| formula | symmetry | system | theory | result |
|---|---|---|---|---|
| SrCu | R-3m, no. 166 | - | rSCAN | average DOS within approximately ±0.2 eV of the Fermi level 0.549 states/eV per atom |
| Mo4Cu | I4/m, no. 87 | cell parameters taken from Mo4Ag | GGA-PBEsol | calculated bandgap energy 0.0 eV |
| CrAu8 | I4/mmm, no. 139 | - | HSEsol | average DOS within approximately ±0.2 eV of the Fermi level 0.238 states/eV per atom; DOS spin polarization near EF -8.81 %; largest single-site spin moment (m_max) 4.081 μ_B |
| In4NP2As | Cm, no. 8 | - | MACE-MPA-0 (machine-learned potential) | shear modulus (VRH average) 27.23 GPa; polycrystalline Young's modulus (Hill) 72.35 GPa; isotropic Poisson ratio (VRH) 0.329; empirically estimated Vickers hardness 4.111 GPa; polycrystalline P-wave velocity 4.491 km/s; transverse acoustic velocity vT in polycrystalline form 2.269 km/s |
| Mg2NbIn | P4/mmm, no. 123 | - | GGA-PBEsol | ρ(300 K) 12 μΩ-cm |
| AuAgIn3Sn | Pmm2, no. 25 | at a pressure of 1.5 GPa | r²SCAN | average DOS within approximately ±0.2 eV of the Fermi level 0.347 states/eV per atom |
| PtCu | P4/mmm | - | EAM (force field) | average volume per atom 13 Å³/atom |
| NaAgIn2S4 | I-4, no. 82 | cell parameters taken from NaAgGa2S4 | DD-RSH-CAM | calculated bandgap energy 3.1 eV |